With DFT (PBEsol), we obtain for a germanium dopant on an aluminum site in a sheet of Al$_{2}$MgSe$_{4}$ (1 in 8) (remark: doubtful: the moment doesn't fit the electron count, so bands are partly filled on this k-mesh) a net magnetic moment of the simulation cell (spin only) of 0.556 μ_B and a largest atomic spin magnetic moment of 0.107 μ_B.
Calculations on a titanium dopant on a tantalum site in TaLaNaKO$_{5}$ in P4/nmm (1 in 4) with DFT (PBEsol) yield a net magnetic moment of the simulation cell (spin only) of 1 μ_B and a largest atomic spin magnetic moment of 0.134 μ_B.
With r2SCAN meta-GGA, we obtain for a scandium dopant on a germanium site in orthorhombic magnesium germanium nitride in Pna2$_{1}$ (1 in 8) a net magnetic moment of the simulation cell (spin only) of 0.930 μ_B and a largest atomic spin magnetic moment of 0.202 μ_B.
Calculations on a manganese dopant on a copper site in GaCuZr in Pnma (1 in 8) with DFT (PBEsol) (remark: doubtful) yield a net magnetic moment of the simulation cell (spin only) of 1.679 μ_B.
Calculations on a silicon dopant on a boron site in a sheet of BSe (boron monoselenide) (1 in 32) with r2SCAN meta-GGA yield a net magnetic moment of the simulation cell (spin only) of 1 μ_B and a largest atomic spin magnetic moment of 0.052 μ_B.
Calculations on a bromine dopant on a chlorine site (site 2 of 2) in NiRb$_{2}$Cl$_{5}$ in I4mm (1 in 20) with r2SCAN+rVV10 yield a net magnetic moment of the simulation cell (spin only) of 4 μ_B and a largest atomic spin magnetic moment of 0.874 μ_B.
Calculations on a strontium dopant on a barium site (site 2 of 2) in Sn$_{2}$FeBa$_{3}$O$_{9}$ in P$\bar{3}$m1 (1 in 9) with HISS yield a net magnetic moment of the simulation cell (spin only) of 12 μ_B and a largest atomic spin magnetic moment of 3.887 μ_B.
With rev-vdW-DF2, we obtain for a mercury dopant on a bismuth site in Bi$_{2}$Si$_{3}$O$_{9}$ in P6$_{3}$/m (1 in 4) (remark: doubtful) a net magnetic moment of the simulation cell (spin only) of 0.436 μ_B and a largest atomic spin magnetic moment of 0.062 μ_B.
With DFT (PBEsol), we obtain for a neutral Li interstitial in Cu2MnSiSe4 in I-42m (32-atom cell) a net magnetic moment of the simulation cell (spin only) of 19 μ_B and a largest atomic spin magnetic moment of 4.043 μ_B.
With r2SCAN+rVV10, we obtain for an antimony dopant on a cadmium site (next to 3 S and 1 Se) in Cd$_{3}$Mg$_{3}$S$_{2}$Se$_{4}$ in P3m1 (1 in 12) a net magnetic moment of the simulation cell (spin only) of 1 μ_B and a largest atomic spin magnetic moment of 0.359 μ_B.
With mBEEF, we obtain for a tin dopant on an antimony site (site 4 of 5) in Al$_{3}$Ga$_{3}$PSb$_{5}$ in Pmm2 (1 in 10) (remark: doubtful) a net magnetic moment of the simulation cell (spin only) of 0.120 μ_B and a largest atomic spin magnetic moment of 0.027 μ_B.
With r2SCAN+rVV10, we obtain for a germanium dopant on a sulfur site in zinc-blende cadmium sulphide in F$\bar{4}$3m (1 in 16) a net magnetic moment of the simulation cell (spin only) of 2 μ_B and a largest atomic spin magnetic moment of 0.512 μ_B.
Calculations on an arsenic dopant on a selenium site in antifluorite sodium selenide (1 in 8) with DFT (PBEsol) yield a net magnetic moment of the simulation cell (spin only) of 1 μ_B and a largest atomic spin magnetic moment of 0.317 μ_B.
With r2SCAN meta-GGA, we obtain for Pb substituting for Na in K2NaInBr4 in P2/m (1 in 4) a net magnetic moment of the simulation cell (spin only) of 1 μ_B and a largest atomic spin magnetic moment of 0.407 μ_B.
Calculations on a neutral tin vacancy (next to 4 S and 2 Se) in Sn$_{3}$VS$_{6}$Se$_{2}$ in Cm (24-atom cell) with DFT-LDA yield a net magnetic moment of the simulation cell (spin only) of 0.000 μ_B and a largest atomic spin magnetic moment of 0.001 μ_B.
With DFT (PBEsol), we obtain for a niobium dopant on a tin site (site 2 of 2) in ordered Sn$_{0.25}$Si$_{0.25}$Ge$_{0.5}$ in Pmc2$_{1}$ (1 in 8) (remark: doubtful) a net magnetic moment of the simulation cell (spin only) of 0.333 μ_B and a largest atomic spin magnetic moment of 0.222 μ_B.
Calculations on a lutetium dopant on a lanthanum site in MnLa$_{2}$BaS$_{5}$ in I4/mcm (1 in 8) with optB88-vdW (remark: not the ground state) yield a net magnetic moment of the simulation cell (spin only) of 20 μ_B and a largest atomic spin magnetic moment of 3.932 μ_B.
With MS-B86bl, we obtain for a selenium dopant on a bromine site in AcHBrI in R3m (1 in 7) a net magnetic moment of the simulation cell (spin only) of 0.999 μ_B and a largest atomic spin magnetic moment of 0.433 μ_B.
With r2SCAN meta-GGA, we obtain for a manganese dopant on a scandium site in AlB2-type scandium diboride (1 in 8) (remark: doubtful) a net magnetic moment of the simulation cell (spin only) of 2.7 μ_B and a largest atomic spin magnetic moment of 3.297 μ_B.
Calculations on the neutral francium self-interstitial in MnFrO$_{6}$At in P312 (27-atom cell) with BEEF-vdW (remark: not the ground state) yield a net magnetic moment of the simulation cell (spin only) of 8 μ_B and a largest atomic spin magnetic moment of 2.489 μ_B.
With r2SCAN meta-GGA, we obtain for a manganese dopant on a vanadium site in scheelite-type scandium vanadate in I4$_{1}$/a (1 in 4) a net magnetic moment of the simulation cell (spin only) of 2 μ_B and a largest atomic spin magnetic moment of 1.582 μ_B.
Calculations on a tellurium dopant on an arsenic site in Ga$_{6}$N$_{2}$P$_{3}$As in P3m1 (1 in 4) with r2SCAN meta-GGA (remark: doubtful: the moment doesn't fit the electron count, so bands are partly filled on this k-mesh) yield a net magnetic moment of the simulation cell (spin only) of 0.556 μ_B and a largest atomic spin magnetic moment of 0.037 μ_B.
With r2SCAN meta-GGA, we obtain for a neutral oxygen vacancy (site 1 of 4) in CuMg$_{2}$As$_{2}$O$_{8}$ in P$\bar{1}$ (26-atom cell) a net magnetic moment of the simulation cell (spin only) of 2 μ_B and a largest atomic spin magnetic moment of 0.694 μ_B.
With MS0, we obtain for In substituting for Ta in double perovskite Sr2AlTaO6 in Fm-3m (1 in 4) (remark: doubtful) a net magnetic moment of the simulation cell (spin only) of 1.999 μ_B.
Calculations on a vanadium dopant on a silver site in delafossite silver aluminate in R$\bar{3}$m (1 in 7) with vdW-DF-cx (remark: doubtful: the moment doesn't fit the electron count, so bands are partly filled on this k-mesh) yield a net magnetic moment of the simulation cell (spin only) of 3.855 μ_B and a largest atomic spin magnetic moment of 2.806 μ_B.
Calculations on an indium dopant on a tin site in SnHf$_{2}$S$_{3}$Se$_{3}$ in P3m1 (1 in 4) with DFT-LDA (remark: doubtful) yield a net magnetic moment of the simulation cell (spin only) of 0.187 μ_B and a largest atomic spin magnetic moment of 0.019 μ_B.
Calculations on a molybdenum dopant on a copper site in 3R beta-CuCNS (1 in 8) with DFT (PBEsol) yield a net magnetic moment of the simulation cell (spin only) of 1 μ_B and a largest atomic spin magnetic moment of 0.340 μ_B.
With DFT (PBEsol), we obtain for Br substituting for O (4-fold site) in Ba4Ta2O9 in P63/m (1 in 18) a net magnetic moment of the simulation cell (spin only) of 1 μ_B.
Calculations on a scandium dopant on a magnesium site in MgNaSb in P4/nmm (1 in 8) with DFT (PBEsol) (remark: doubtful) yield a net magnetic moment of the simulation cell (spin only) of 0.256 μ_B and a largest atomic spin magnetic moment of 0.057 μ_B.
With DFT (PBEsol), we obtain for a neutral bromine vacancy in HgAg$_{2}$Br$_{2}$I$_{2}$ in P2 (28-atom cell) (remark: doubtful: the moment doesn't fit the electron count, so bands are partly filled on this k-mesh) a net magnetic moment of the simulation cell (spin only) of 0.739 μ_B and a largest atomic spin magnetic moment of 0.157 μ_B.
Calculations on neutral aluminum on the iron site in AlGaFe in I4mm (27-atom cell) with mBEEF (remark: doubtful) yield a net magnetic moment of the simulation cell (spin only) of 0.101 μ_B and a largest atomic spin magnetic moment of 1.150 μ_B.
With r2SCAN meta-GGA, we obtain for a chromium dopant on a manganese site in H$_{4}$MnPO$_{5}$F in P$\bar{1}$ (1 in 4) a net magnetic moment of the simulation cell (spin only) of 19 μ_B and a largest atomic spin magnetic moment of 4.427 μ_B.